At the transition-state theory on rev-vdW-DF2//r2SCAN+rVV10 level, the reaction O-H* + HfCl4 → O-HfCl3* + HCl at a full inhibitor layer of 3-hexyne (bound by hexyne + H* → C6H11*; 2.8 per nm²), less one molecule per cell, on Cu2O(100) with 5.6 bridging OH/nm² (model of native copper oxide) (surface cell area 1.43 nm², p = 10 Pa) (remark: not checked against measurements; an unconfirmed saddle; other bonds change too; with estimated vibrations) shows a log10 of the net rate per site in s⁻¹ at 150 °C, ignoring competing reactions of 4.2, a log10 of the net rate per site in s⁻¹ at 250 °C, ignoring competing reactions of 4.1 and a log10 of the net rate per site in s⁻¹ at 350 °C, ignoring competing reactions of 4.1. At the B2GP-PLYP-D3(BJ)//ωB97X-D3(BJ) level, dissociative electron capture by AuI to give Au + I⁻ in the gas phase (remark: not checked against measurements) shows a 0 K thermochemical threshold energy of -0.60 eV. According to r2SCAN+rVV10, Ca-substituted polar orthorhombic Hf0.5Zr0.5O2 with Ca on 3.12% of cation sites and 1.56% of the O sites vacant to compensate it ((001) epitaxial film, biaxial strain of -2%, alloy modelled by one Zr16Hf15CaO63 SQS, spatially uniform switching by oxygen transit through the metal planes, via Pbcm) (remark: this method missed its lab check; real films switch at far lower fields) has a forward intrinsic coercive field (maximum-slope estimate from the switching path) of 19.0 MV/cm and an intrinsic coercive field from the maximum slope of the switching path, backward of 19.7 MV/cm. According to LAK on r2SCAN geometries, an In atom (bonded to 5 O at 2.08 to 2.27 Å) in InGaZnO4 (amorphous) (no defects, quench #3) (remark: such values missed their lab check, which had only other elements; a learned potential made the glass) has a nuclear quadrupole interaction constant C_Q(¹¹⁵In) of -160 MHz. According to DFT-r2SCAN, Mn replacing Ni at the (101) twin boundary in NiSi with the MnP structure (one solute per 1.01 nm² of boundary area) (remark: not checked against measurements; the fracture surfaces are metastable) has a change in Griffith work of interfacial separation per solute atom (Rice-Wang, negative if embrittling), solute at the energetically preferred site on either fracture surface of -0.72 eV, a ΔW_sep per unit area with the solute on its preferred fracture surface, at the most stable site of -0.11 J m-2 and a fracture-surface segregation energy, lowest over the sites of both surfaces, relative to substitutional solute in bulk NiSi (negative = attractive) of -0.76 eV. At the DFT-r2SCAN level, the O-site Cl dopant in amorphous InGaZnO (In/Ga/Zn = 5/1/6) (on O site, pre-defect bond distances to Ga/In/In = 1.84/2.06/2.16 Å) (remark: a learned potential made the glass; not checked against measurements; one site in one model) shows a reaction energy E_r for occupying the vacant O site from ½Cl2 (charge state going from 0 to +1, electron chemical potential at the CBM, negative if downhill) of -1.25 eV and a reaction energy E_r for occupying the vacant O site from ½Cl2 (charge state going from +2 to +1, electron chemical potential at the CBM, negative if downhill) of -1.47 eV. At the transition-state theory on optB88-vdW//r2SCAN+rVV10 level, the reaction [C5H9O2]* + Ru(EtCp)2 → EtCp* + [C5H9O2]Ru(EtCp) (Ru(EtCp)2 = bis(ethylcyclopentadienyl)ruthenium) at a full inhibitor layer of pivalic acid (bound by tBuCOOH + OH* → C5H9O2* + H2O; 2.8 per nm²), less one molecule per cell, on amorphous SiO2 with 4.1 OH per nm² (1.45 nm² cell, gas at 10 Pa) (remark: not checked against measurements; from a constrained structure, not a true saddle; one patch of a glass that a learned potential made; the final products' energy is unknown; the slab has a lower form; with estimated vibrations) shows a log10 of the net rate per site in s⁻¹ at 150 °C, ignoring competing reactions of -49.6, a log10 of the net rate per site in s⁻¹ at 250 °C, ignoring competing reactions of -40.5 and a log10 of the net rate per site in s⁻¹ at 350 °C, ignoring competing reactions of -34.5. According to TASK on r2SCAN geometries, 4H-SiC (P63mc) with Sb on 2.78% of the Si sites (1.3×10²¹ cm⁻³) (periodic array of neutral dopants, site beside 4 C (quasi-cubic), at the undoped r2SCAN lattice, site symmetry 3m, no spin-orbit coupling) (remark: the same calculation in HSE06 missed its lab check; another form is close in energy, and other methods may prefer it) has a computed bandgap shift of the undoped host with the same number of added electrons and a uniform compensating background of -0.035 eV, a m*_opt (undoped host + jellium, same electron concentration) of 0.427 m₀ and a Drude plasma frequency of the pristine host with the same electron concentration and a uniform compensating background of 2.08 eV. According to transition-state theory on RPBE//r2SCAN+rVV10, the etch step *AlCl2 + *Cl → AlCl3(g) (the Al is an adatom, and takes Cl from the terrace) on Al(111) + 0.9 Cl nm⁻² (terrace) (surface area of 1.10 nm² per cell) (remark: not checked against measurements; the products lie above the transition state) has a log10 k for crossing the barrier at 25 °C (k in s⁻¹) of 11.0, a log10 k for crossing the barrier at 250 °C (k in s⁻¹) of 11.6 and a log10 k for crossing the barrier at 600 °C (k in s⁻¹) of 12.0. According to RPBE//rev-vdW-DF2, the reaction MoOCl4* + SiCl3* → MoOCl3* + SiCl4* on Si-terminated hexagonal MoSi2(10-11) (remark: this method puts whole depositions too far uphill) has a reaction energy at infinite separation of the adsorbed species of -0.45 eV. At the rev-vdW-DF2 level, cyclo[C(C(C)(CH2))CHCHC(CH2)CHCH](ads) + O(ads) → cyclo[C(C(C)(CH))CHCHC(CH2)CHCH](ads) + OH(ads) on Ru(0001) (remark: this method missed its lab check) shows an activation energy relative to the separately adsorbed reactants of 1.72 eV. According to DFT-r2SCAN, polar orthorhombic (Pca21) ZrO2 with Si on 6.25% of the cation sites and uncompensated vacancies on 1.56% of the O sites (stress-free, one quasi-random Zr30Si2O63 cell, uniform polarization reversal with oxygen crossing the cation planes, through Pbcm) (remark: not checked against measurements) has a ferroelectric switching energy barrier of 167.0 meV per formula unit, an energy of the polarization-reversed state with respect to the starting state, for a fixed dopant arrangement of 18.0 meV per formula unit and a P_sp (half the switching charge along c) of 78.0 μC/cm². At the ωB97M-V//ωB97X-D3(BJ) level, the gas-phase dissociative ionization e⁻ + GaHBr → GaH⁺ + Br + 2 e⁻ (remark: not checked against measurements) shows a 0 K thermochemical threshold energy of 10.68 eV. At the DFT-r2SCAN level, Si-terminated C54 TiSi2(010) with one adsorbed O atom per cell (cut with its top layer 0.72 Å above the next (Ti) layer, 163 Å² surface cell, with a the shortest axis and c the longest) (remark: not checked against measurements; the bare face reconstructs in this cell) shows a k∥-conserving fraction of electron reflection of 0.58 and a fraction of electrons undergoing interband reflection of 0.41. At the rev-vdW-DF2//r2SCAN+rVV10 level, the reaction MoCl5 → MoCl4* + Cl* at a full inhibitor layer of butanethiol (bound by BuSH → C4H9S* + ½ H2; 5.9 per nm²) on clean Mo(110) (A = 1.54 nm² per cell) (remark: not checked against measurements; the inhibitors move aside, over an unknown barrier; the top may be a constrained point on the way into the layer) shows an E_TS relative to the separated reactants of 0.75 eV. According to RPBE//rev-vdW-DF2, the reaction CH2CCH2* → CH2CCH* + H* on Cu(111) has an E_TS − E(gas-phase reactant) of 1.50 eV. At the LAK with a full core hole on r2SCAN geometries level, an O atom (neighbours Ga at 1.81 Å (which has 4 O), In at 2.11 Å (5 O), In at 2.34 Å (5 O); 2.06 Å from the defect) at an O vacancy (charge +2; the missing O was bonded to 1 In, 1 Ga and 1 Zn; nearest metals Zn at 1.7 Å, Ga at 2.0 Å, In at 2.3 Å, Ga at 2.6 Å and Ga at 2.8 Å) in a-InGaZnO (In:Ga:Zn = 1:3:2) (1 eV line broadening, absolute energy scale set by the measured peak of ZnO) (remark: such values missed their lab check; a learned potential made the glass) shows an onset energy of the oxygen K-edge NEXAFS spectrum at the 0.25 Mb level of 531.44 eV, an absorption-weighted mean photon energy ⟨E⟩ at the O K edge from 528 to 548 eV of 538.37 eV, an O K-edge XAS peak position (1st of 3 peaks) of 532.7 eV, an O K-edge XAS peak position (peak 2 of 3) of 536.1 eV and an energy of the 3rd of 3 peaks in the O K-edge XAS spectrum of 540.8 eV. At the DFT-r2SCAN level, O interstitial in amorphous In-Zn-O (In:Zn = 1:2) (at a site where it rests at charge 0 as a peroxide ion, with O bonded to Zn at 2.00 Å, Zn at 2.07 Å, In at 2.24 Å, and O bonded to In at 2.19 Å, In at 2.51 Å) (remark: a learned potential made the glass; not checked against measurements, and a related check on crystals missed; a single hole may be bound too weakly; one site in one model; a lower form of another sort isn't counted) shows a charge-state transition level (0/−) under the CBM of 0.02 eV and an acceptor ionization energy (0/−) of 1.01 eV. At the r2SCAN-D4//ωB97X-D3(BJ) level, the gas-phase dissociative ionization e⁻ + RhCp(NH3) → RhCp⁺ + NH3 + 2 e⁻ (remark: not checked against measurements) shows a 0 K thermochemical threshold energy of 7.66 eV. According to CCSD(T)//ωB97X-D3(BJ), the gas-phase dissociative ionization e⁻ + Bi(vinyl) → Bi⁺ + C2H3 + 2 e⁻ (remark: not checked against measurements; an atom's spin-orbit lowering may be too small) has a 0 K thermochemical threshold energy of 9.33 eV. According to r2SCAN+rVV10, (Li, Nb)-codoped w-GaN with Li on 4.17% and Nb on 4.17% of cation sites (single-domain, fully relaxed Ga44Li2Nb2N48 supercell, one special quasi-random structure) (remark: this method missed its lab check) has a piezoelectric charge coefficient (d33) of 3.3 pm/V, a piezoelectric charge coefficient (d31) of -1.6 pm/V, a piezoelectric charge coefficient (d15) of -3.1 pm/V and a d33,f (clamped film, along c) of 2.44 pm/V. According to PBEsol ΔSCF on HSE06 geometries, a Zr atom (bonded to 6 O at 2.01 to 2.45 Å; 2.2 Å from the defect's centre; 2.8 Å into the amorphous ZrO2 from the interface) at an O vacancy (charge 0; 1.7 Å into the amorphous ZrO2 from the interface) in a stack of a-ZrO2/a-Al2O3 stack (remark: atoms' shifts narrowly missed their lab check; one small model of the interface) has a Zr 3d BE shift vs. the same atom without the defect of -0.54 eV, an initial-state Zr 3d binding energy shift relative to the same atom in the defect-free structure of -0.10 eV and a contribution of final-state screening to the zirconium 3d XPS shift compared with the same atom without the defect of -0.44 eV. At the harmonic transition-state theory on rev-vdW-DF2 level, the step NH3* + I* → NH2* + HI* on CoSi2(111) with Si termination (remark: this method missed its lab check on barriers) shows a 200 °C forward rate constant per site at unit coverages, log10(k/s⁻¹) of -1.9, a 300 °C forward rate constant per site at unit coverages, log10(k/s⁻¹) of 0.7, a 400 °C forward rate constant per site at unit coverages, log10(k/s⁻¹) of 2.4 and a log10(k_rev/s⁻¹) at 300 °C, per site at unit coverages of 9.4. At the RPBE//rev-vdW-DF2 level, CCN adsorbed on Al-terminated Al3Ta(110) (remark: the same calculation in rev-vdW-DF2 missed its lab check) shows a formation energy E_f with respect to gaseous CH4, NH3 and H2 of 4.37 eV.